{"compound": "alpha-Al2O3", "space_group": "R-3c", "system": "Ge on Al's site, net spin 0 μB at charge -1 and 1 μB at charge -2", "method": "HISS", "remark": "one charge is never the lowest (negative U); such values missed their lab check", "lattice relaxation energy in charge state -1, starting from the relaxed structure of charge state -2 [eV]": 1.84, "Huang–Rhys factor S for relaxation in charge state -1 from the geometry of charge state -2": 55, "ħΩ (charge -1, -1/-2 configuration coordinate) [meV]": 28, "ħΩ (charge -2, -1/-2 configuration coordinate) [meV]": 26, "full width at half maximum of the emission band at 0 K for hole capture at charge -2 [eV]": 0.62}
{"compound": "cubic GaP", "system": "Ir substitutional on Ga (Ir_Ga), net spin 3 μB at charge -1 and 2 μB at charge -2", "method": "DFT-HSE06", "remark": "the spin is unsure; such values missed their lab check", "lattice relaxation energy in charge state -1, starting from the relaxed structure of charge state -2 [eV]": 0.21, "Huang–Rhys factor S for relaxation in charge state -1 from the geometry of charge state -2": 13, "ħΩ (charge -1, -1/-2 configuration coordinate) [meV]": 15, "lattice relaxation energy in charge state -2, starting from the relaxed structure of charge state -1 [eV]": 0.20, "Huang–Rhys factor S for relaxation in charge state -2 from the geometry of charge state -1": 13, "ħΩ (charge -2, -1/-2 configuration coordinate) [meV]": 14}
{"compound": "monoclinic HfO2", "space_group": "P21/c", "system": "vacancy of O next to a vacancy of O, on the O site with 4 Hf neighbours at a mean 2.20 Å and the O site with 3 Hf neighbours at a mean 2.08 Å, net spin 1 μB at charge +1 and 0 μB at charge 0", "method": "DD-r2SCAN", "remark": "such values missed their lab check", "lattice relaxation energy in charge state +1, starting from the relaxed structure of charge state 0 [eV]": 0.80, "Huang–Rhys factor S for relaxation in charge state +1 from the geometry of charge state 0": 26, "ħΩ (charge +1, +1/0 configuration coordinate) [meV]": 23, "lattice relaxation energy in charge state 0, starting from the relaxed structure of charge state +1 [eV]": 0.77, "Huang–Rhys factor S for relaxation in charge state 0 from the geometry of charge state +1": 26, "ħΩ (charge 0, +1/0 configuration coordinate) [meV]": 22}
{"compound": "alpha-quartz SiO2", "space_group": "P3221", "system": "Hf on Si's site next to interstitial F, net spin 0 μB at charge +1 and 1 μB at charge 0, in a metastable form at charge 0", "method": "DFT-r2SCAN", "remark": "it has rearranged away from the named sites; the same atoms are lower as another defect; one charge would lose its carrier to a band; from an extrapolated curve; such values missed their lab check", "lattice relaxation energy in charge state +1, starting from the relaxed structure of charge state 0 [eV]": 1.59, "lattice relaxation energy in charge state 0, starting from the relaxed structure of charge state +1 [eV]": 6.46}
{"compound": "wurtzite GaN", "system": "vacancy–Ca defect pair (V_Ga–Ca_Ga), net spin 1 μB at charge -1 and 2 μB at charge -2, in a metastable form at charge -2", "method": "DFT-HSE06", "remark": "one charge is never the lowest (negative U); the pair isn't bound at some charges; such values missed their lab check", "lattice relaxation energy in charge state -1, starting from the relaxed structure of charge state -2 [eV]": 0.98, "Huang–Rhys factor S for relaxation in charge state -1 from the geometry of charge state -2": 34, "ħΩ (charge -1, -1/-2 configuration coordinate) [meV]": 26, "ħΩ (charge -2, -1/-2 configuration coordinate) [meV]": 28, "full width at half maximum of the emission band at 0 K for hole capture at charge -2 [eV]": 0.43}
{"compound": "rutile GeO2", "space_group": "P42/mnm", "system": "Ag on Ge's site, net spin 0 μB at charge +1 and 1 μB at charge 0, in a metastable form at charge +1", "method": "DD-r2SCAN", "remark": "such values missed their lab check", "lattice relaxation energy in charge state +1, starting from the relaxed structure of charge state 0 [eV]": 0.90, "Huang–Rhys factor S for relaxation in charge state +1 from the geometry of charge state 0": 13, "ħΩ (charge +1, +1/0 configuration coordinate) [meV]": 63, "lattice relaxation energy in charge state 0, starting from the relaxed structure of charge state +1 [eV]": 0.98, "Huang–Rhys factor S for relaxation in charge state 0 from the geometry of charge state +1": 14, "ħΩ (charge 0, +1/0 configuration coordinate) [meV]": 66}
{"compound": "zincite (ZnO)", "system": "Te substitutional on O (Te_O), net spin 0 μB at charge +2 and 1 μB at charge +1", "method": "HISS", "remark": "a lower electronic state was found; such values missed their lab check", "lattice relaxation energy in charge state +2, starting from the relaxed structure of charge state +1 [eV]": 1.65, "lattice relaxation energy in charge state +1, starting from the relaxed structure of charge state +2 [eV]": 2.12}
{"compound": "zinc-blende SiGe", "space_group": "F-43m", "system": "P on Si's site next to a vacancy of Si, an ordered alloy, net spin 1 μB at charge -2 and 0 μB at charge -3", "method": "DD-r2SCAN", "remark": "the same atoms are lower as another defect; such values missed their lab check", "lattice relaxation energy in charge state -2, starting from the relaxed structure of charge state -3 [eV]": 0.12, "Huang–Rhys factor S for relaxation in charge state -2 from the geometry of charge state -3": 9.3, "ħΩ (charge -2, -2/-3 configuration coordinate) [meV]": 13, "lattice relaxation energy in charge state -3, starting from the relaxed structure of charge state -2 [eV]": 0.13, "Huang–Rhys factor S for relaxation in charge state -3 from the geometry of charge state -2": 9.9, "ħΩ (charge -3, -2/-3 configuration coordinate) [meV]": 13}
{"compound": "4H-SiC", "system": "O–vacancy defect pair (O_i–V_Si), on the hexagonal site of Si, net spin 0 μB at charge 0 and 1 μB at charge -1", "method": "DFT-HSE06", "remark": "the same atoms are lower as another defect; the spin is unsure; may be a broken-symmetry spin state; such values missed their lab check", "lattice relaxation energy in charge state 0, starting from the relaxed structure of charge state -1 [eV]": 0.57, "Huang–Rhys factor S for relaxation in charge state 0 from the geometry of charge state -1": 12, "ħΩ (charge 0, 0/-1 configuration coordinate) [meV]": 43, "lattice relaxation energy in charge state -1, starting from the relaxed structure of charge state 0 [eV]": 0.38, "Huang–Rhys factor S for relaxation in charge state -1 from the geometry of charge state 0": 8.3, "ħΩ (charge -1, 0/-1 configuration coordinate) [meV]": 38}
{"compound": "cassiterite (SnO2)", "system": "vanadium substitutional on Sn, net spin 0 μB at charge +1 and 1 μB at charge 0", "method": "DFT-HSE06", "remark": "such values missed their lab check", "lattice relaxation energy in charge state +1, starting from the relaxed structure of charge state 0 [eV]": 0.86, "Huang–Rhys factor S for relaxation in charge state +1 from the geometry of charge state 0": 23, "ħΩ (charge +1, +1/0 configuration coordinate) [meV]": 30, "lattice relaxation energy in charge state 0, starting from the relaxed structure of charge state +1 [eV]": 1.13, "Huang–Rhys factor S for relaxation in charge state 0 from the geometry of charge state +1": 32, "ħΩ (charge 0, +1/0 configuration coordinate) [meV]": 30}
{"compound": "bixbyite In2O3", "space_group": "Ia-3", "system": "N on O's site next to a vacancy of In, on the In site with 6 O neighbours at a mean 2.19 Å, net spin 1 μB at charge +1 and 2 μB at charge 0, in a metastable form at charge +1", "method": "DFT-HSE06", "remark": "one charge is never the lowest (negative U); from an extrapolated curve; such values missed their lab check", "lattice relaxation energy in charge state 0, starting from the relaxed structure of charge state +1 [eV]": 1.50, "Huang–Rhys factor S for relaxation in charge state 0 from the geometry of charge state +1": 51}
{"compound": "beta-Ga2O3", "space_group": "C2/m", "system": "interstitial H next to interstitial O, net spin 0 μB at charge +1 and 1 μB at charge 0", "method": "DFT-HSE06", "remark": "a lower electronic state was found; one charge is never the lowest (negative U); such values missed their lab check", "lattice relaxation energy in charge state +1, starting from the relaxed structure of charge state 0 [eV]": 3.17}
{"compound": "β-Si3N4", "space_group": "P6_3/m", "system": "Si–Mg defect pair (Si_N–Mg_Si), on the N site with 3 Si neighbours at a mean 1.73 Å, net spin 1 μB at charge 0 and 0 μB at charge -1, in a metastable form at charge -1", "method": "DFT-r2SCAN", "remark": "such values missed their lab check", "lattice relaxation energy in charge state 0, starting from the relaxed structure of charge state -1 [eV]": 0.85, "Huang–Rhys factor S for relaxation in charge state 0 from the geometry of charge state -1": 17, "ħΩ (charge 0, 0/-1 configuration coordinate) [meV]": 41, "lattice relaxation energy in charge state -1, starting from the relaxed structure of charge state 0 [eV]": 0.83, "Huang–Rhys factor S for relaxation in charge state -1 from the geometry of charge state 0": 16, "ħΩ (charge -1, 0/-1 configuration coordinate) [meV]": 42}
{"compound": "zinc-blende InP", "system": "In on the P site (In_P), net spin 2 μB at charge +2 and 3 μB at charge +1", "method": "DFT-r2SCAN", "remark": "the spin is unsure; from an extrapolated curve; such values missed their lab check", "lattice relaxation energy in charge state +2, starting from the relaxed structure of charge state +1 [eV]": 0.16, "Huang–Rhys factor S for relaxation in charge state +2 from the geometry of charge state +1": 14}